DFT results

AlCl3, Sn substituting for Al in a sheet, 1 in 8 by HISS → electron affinity 5.1 eV
Lu4Te2SeS (P2/m, no. 10) by PBEsol → electronic density of states near the Fermi level (within about 0.4 eV) 0.373 states/eV per atom, shear modulus (VRH average) 34.89 GPa, E_Hill 91.76 GPa, highest zone-center phonon frequency of the computed cell 329.5 1/cm, VRH Poisson's ratio 0.315, aggregate compressional wave velocity VP 3.676 km s⁻¹
Ta4Ir5 (I4/mmm, no. 139) by r2SCAN+SOC (remark: doubtful: it includes the strain energy of another functional's geometry) → enthalpy of formation -0.6 eV per atom
Cd4HgS4Se (R3m, no. 160) by r2SCAN → V/N 26 A^3/atom